When the reaction 5 ZrSi2(s) + Zr(N(CH3)2)4(g) → 2 ZrSi(s) + 8 SiC(s) + 4 ZrN(s) + 12 H2(g) is calculated with RPBE//rev-vdW-DF2 (remark: this method missed its lab check, putting depositions too far uphill), the electronic reaction energy ΔEr is -3.50 eV, the reaction free energy at 200 °C with each gas at 1 bar is -11.25 eV, the reaction free energy at 300 °C with each gas at 1 bar is -12.32 eV and the reaction free energy at 400 °C with each gas at 1 bar is -13.42 eV.
We ran r2SCAN+rVV10//rev-vdW-DF2 on the reaction Ru(dmbd)(CO)3* → Ru(CH3C(CH)C(CH2)CH3)(CO)3* + H* on Ru(0001) precovered with 10.1 H per nm² (1.59 nm² cell, dmbd: 2,3-dimethylbutadiene) (remark: the same calculation in rev-vdW-DF2 missed its lab check on clean surfaces' barriers; a ligand is bound by another atom than usual; the search may have missed a lower arrangement of the layer) and found that its Ea from the adsorbed reactant is 0.67 eV.
When Al on Zr's site next to interstitial H in HfZrO4 (Pc) (net spin 1 μB at charge -1 and 0 μB at charge -2, in a metastable form at charge -1) is calculated with HISS (remark: one charge is never the lowest (negative U); the host also self-traps holes; such barriers missed their lab check, and real ones can be far lower), the classical activation energy for hole capture at charge -2, from the CC diagram is 0.23 eV and the Marcus barrier height for hole trapping at the defect with charge -2 is 0.06 eV.
When C on As's site next to Se on As's site in zinc-blende GaAs (F-43m) (charge 0, atom: Se with 4 Ga at 2.54 to 2.69 Å, part of the defect) is calculated with PBEsol ΔSCF on r2SCAN geometries (remark: such values missed their lab check, which had only other elements; one k-point can split like atoms by about 0.3 eV), the Se 3d BE shift referenced to the selenium-on-arsenic defect with charge +1 is -0.32 eV.
When the reaction H2* → 2 H* on Al-terminated γ-TiAl(110) precovered with 10.2 CH3 per nm² (in-plane cell area 1.37 nm²) is calculated with rev-vdW-DF2 (remark: the layer has a lower arrangement that the search missed; the surface itself rearranges; counts from the reactant's rearranged layer; may include a further rebuilding of the surface), the breaking H–H bond length in the transition state is 1.05 Å, the absolute value of the transition-state imaginary frequency, frozen slab is 1288 cm^-1, the net atomic Bader charges summed over the adsorbate in the transition state is -0.65 e and the ΔE_ZPE‡ for the forward reaction is -0.01 eV.
We ran r2SCAN+rVV10 on a bilayer of HfSSe (S-Hf-Se from the bottom) on HfSe2 in AbC AbC stacking (sites lettered from the bottom, anions in capitals, strained to a common lattice) (remark: not checked against measurements) and found that its perpendicular distance between facing atomic planes of neighbouring layers is 3.080 Å, its electrostatic potential jump from the vacuum below to the vacuum above is -41.2 mV, its wavenumber of the rigid-layer shear mode is 14.5 cm^-1, its ω_LBM (rigid layers) is 28.0 cm^-1 and its interlayer electron transfer (bottom to top) is -0.31 ×10¹² cm⁻².
When the system of one O atom and an unsupported 1H-MoS2 monolayer with one vacant S site in its upper face (where it lands from above) is calculated with HSE06-D3(BJ) on r2SCAN+rVV10 geometries, the calculated Eg at Γ (80-atom periodic sheet) is 2.12 eV.
We ran HSE06 hybrid DFT on interstitial P in monoclinic HfO2 (P21/c) (charge +3) and found that its d(P–O) for the 4th nearest O atom is 2.48 Å and its P–O stretching force constant for the 4th nearest O atom is -1.0 eV/Å².
We ran binary-encounter-Bethe (BEB) theory on G0W0 levels//ωB97X-D3(BJ) on gaseous ZnMe(NHMe) (name: methyl(methylamido)zinc) (remark: not checked against measurements) and found that its total electron-impact ionization cross section Q_ion(70 eV) is 11.9 Å², its total electron-impact ionization cross section Q_ion(100 eV) is 11.9 Å², its total electron-impact ionization cross section Q_ion(200 eV) is 9.94 Å², its total electron-impact ionization cross section Q_ion(500 eV) is 6.27 Å² and its total electron-impact ionization cross section Q_ion(1000 eV) is 3.96 Å².
We ran RPBE on BeCu (Pm-3m) (fully relaxed (112)[-1-11] shear deformation) and found that its true stress in shear at 1.4% strain is 0.50 GPa, its true stress in shear at 3.5% strain is 1.24 GPa, its true stress in shear at 7% strain is 2.20 GPa, its true stress in shear at 10.5% strain is 2.75 GPa, its true stress in shear at 12.2% strain is 2.85 GPa and its true stress in shear at 14% strain is 3.00 GPa.
We ran ωB97X-D3(BJ) on the gas-phase addition reaction of WO2Cl2 with H2S giving WO(OH)(SH)Cl2 and found that its r_H–S (broken bond, product geometry) is 2.81 Å, its Mayer bond order (MBO) of the cleaved H–S bond in the product is 0.00, its new W–S bond length in the product is 2.38 Å, its Mayer bond order (MBO) of the newly formed W–S bond in the product is 1.11, its new H–O bond length in the product is 0.97 Å and its Mayer bond order (MBO) of the newly formed H–O bond in the product is 0.93.
We ran HSE06 hybrid DFT on P on Si's site next to a vacancy of Si in 3C-SiC (F-43m) (3C polytype, charge -1, spin 1, about Cs symmetry, nucleus: Si with 4 C at 1.82 to 1.91 Å, 1.82 Å from the atom with the most spin, mean of 2 alike) (remark: the isotropic part lacks core polarization) and found that its weakest principal silicon-29 hyperfine coupling is 13.0 MHz, its median-magnitude eigenvalue of A(²⁹Si) is 13.1 MHz and its largest-magnitude principal component of A(²⁹Si) is 13.4 MHz.
We ran rev-vdW-DF2 on the reaction AlBrCl* → AlBr* + Cl* on Al-terminated D023-ZrAl3(110) (remark: this method puts whole depositions too far uphill) and found that its ΔE of reaction with adsorbates at infinite separation is 0.11 eV.
We ran PBEsol + Landauer transport on a twinned bicrystal of MnP-type NiSi with fluorine in the interstices of its (101) twin boundary (solute coverage 0.99 atoms/nm²) (remark: the same calculation in r2SCAN missed its lab check on pure metals' clean boundaries; a lower structure may exist; may not be converged) and found that its impurity-induced excess boundary resistance (resistance × area) is 0.27 fΩ m².
When the band of the C-C stretch of CH bonded to two C and Ru (mixed with the C-C stretch of CH2 bonded to two C; bend of CH bonded to two C and Ru; the higher in wavenumber of 2 such; 2 modes per cell) at the reacting site after the step Ru(EtCp)2 → C14H17Ru* + H* (Ru(EtCp)2 dissociates at a C-H bond of an ethyl's CH3) on pristine Ir(111) (in-plane cell area of 1.0 nm²) is calculated with rev-vdW-DF2 (remark: such values missed their lab check in r2SCAN+rVV10; the product may have lower forms), the intensity-weighted mean harmonic frequency is 1457 cm^-1.
We ran RPBE//rev-vdW-DF2 on SiH3CH3* → SiH2CH3* + H* on F-precovered, Si-terminated Mo3Si(110) (17.7 F/nm²) (in-plane cell area 1.35 nm²) (remark: not checked against measurements; the surface itself rearranges; the layer rearranges into a higher form than its reference, and a lower one may exist; an adsorbed state may be short-lived) and found that its ΔE of reaction with adsorbates at infinite separation is 1.91 eV.
We ran r2SCAN+rVV10 on the reaction Si-O + CH3OH → Si-OCH3 + H-O of one molecule with one Si-O bond in amorphous HfSiO4 (at one 1.63 Å bond picked as typical, with the attacked Si bonded to 4 O, and the leaving O to 1 Si and 1 Hf at an angle of 137° to the bond) (remark: barely checked against measurements; a learned potential made the glass; other bonds change too; probably about 0.2 eV too low, to judge by coupled cluster on molecules; the search is unsure in glasses with a metal; the highest of 2 saddles; includes the molecule's move from another atom, where it may react more easily; the attacked bond doesn't fully break; a higher saddle may lie on the way) and found that its reaction barrier measured from the molecule's most stable state beside the bond is 1.93 eV.
When a C atom (bonded to 4 Si at 1.94 to 1.96 Å; 1.2 Å from the defect's centre; 0.6 Å into the 4H-SiC from the interface at the C face (000-1) of 4H-SiC) at an O vacancy (charge 0; 0.6 Å into the amorphous SiO2 from the interface at the C face (000-1) of 4H-SiC) in a stack of SiO2 (nitrided) on SiC (4H polytype, polar planes) is calculated with HSE06 hybrid DFT (remark: one small model of the interface; a lower structure may be missing), the IAO-derived net atomic charge q(C) in the ground state is -1.06 e.
We ran r2SCAN meta-GGA on a Zn atom (bonded to 4 O; 3.74 Å from the defect) at two interstitial H from a split H2 (charge 0; as one H on metal and a hydroxyl; the metals nearest to either H are Zn at 1.7 Å, Zn at 1.8 Å, In at 2.7 Å, Zn at 2.7 Å and Zn at 2.7 Å) in amorphous phase of In-Ga-Zn-O with 5:1:6 cation stoichiometry (remark: not checked against measurements; a learned potential made the glass; with the core hole its sign may differ) and found that its initial-state Zn 1s core-level binding energy shift relative to the Zn average in the defect-free film is 0.13 eV and its ΔEB(Zn 1s, initial state) with respect to the same site in the defect-free cell is 0.22 eV.
We ran RPBE on r2SCAN geometries on the As recoil in AlAs (aluminum arsenide) (F-43m) (PKA bonded to 4 Al, 144-atom supercell, T = 0 K, recoil about 3° off [100] and 52° from the direction to a bonded neighbor, impact parameter 1.9 Å with the Al atom 4.3 Å ahead, single trajectory at a PKA energy of 13.1 eV) (remark: not checked against measurements) and found that its excess potential energy ΔE_pot over the pristine lattice at the trajectory's highest-energy snapshot is 10.58 eV.
We ran ωB97M-V//r2SCAN+rVV10 on the etch step *GaCl + HCl(g) → *GaCl-Cl + H (on 1 N), where Cl is shared with Ga and Ga (HCl splitting its H-Cl bond) on GaN(0001) at θ(Cl) = 0.75 ML with respect to top-layer Ga (Ga site, starting bonds (Å): N 1.94, N 1.95, N 1.97, Cl 2.17, cell 1.05 nm²) (remark: not checked against measurements; the polar slab has an unscreened field) and found that its E_ads before reaction (negative = bound) is -0.20 eV and its E(product) − E(separated reactants) is 0.93 eV.
We ran r2SCAN meta-GGA on the complex of an interstitial N atom and a substitutional S_Mo defect in Mo (molybdenum) (Im-3m) (108-atom host supercell, defects separated by 3.66 Å, no host atom adjacent to both, 4 molybdenum atoms next to the nitrogen) and found that its relaxation volume difference ΔΩ_rel (pair minus sum of isolated defects) is 0.5 Å3, its largest shift in position of any host atom is 0.38 Å, its partial charge on nitrogen from Bader analysis is -1.51 e, its minimum N-Mo distance is 1.93 Å, its partial charge on sulfur from Bader analysis is -1.03 e and its minimum S-Mo distance is 2.52 Å.
We ran rev-vdW-DF2 on SiCl2SiCl3* decomposition to SiCl3* and SiCl2* over the Si-terminated (210) facet of HfSi (lattice parameters ordered b < c < a) (remark: this method missed its lab check; the saddle is mainly another motion than the bond's breaking; further bonds break past the saddle) and found that its Ea from the adsorbed reactant is 0.82 eV.
We ran r2SCAN on HSE06 geometries on N on P's site next to a vacancy of P in zinc-blende InP (F-43m) (charge 0, spin 1/2, about C1 symmetry, nucleus: N with 4 In at 2.22 to 2.25 Å, part of the defect, 2.25 Å from the atom with the most spin) (remark: this charge is never the stable one) and found that its ¹⁴N quadrupole coupling constant e²qQ/h is -0.43 MHz and its local spin population from Voronoi analysis is 0.094 electrons.